DFT results

## O on C's site with added H near the interface of nitrided SiO2 on the polar faces of 4H-SiC, 3.3 Å into the 4H-SiC from interface 1, the Si face, (0001), of 4H-SiC against nitrided SiO2
TASK results
remark: one site in one model; shallow levels aren't counted
stable charge with the Fermi level at the VBM of 4H-SiC: 1 e
stable charge with the Fermi level at the CBM of 4H-SiC: -1 e

## substitutional Si on the C site near the Al2O3/4H-SiC(0001) interface, 3.2 Å into the 4H-SiC from interface 2, the C face, (000-1), of 4H-SiC against Al2O3, at a site bonded to 4 Si
DFT-r2SCAN results
remark: one site in one model; shallow levels aren't counted
stable charge with the Fermi level at the VBM of 4H-SiC: 1 e
stable charge with the Fermi level at the CBM of 4H-SiC: -2 e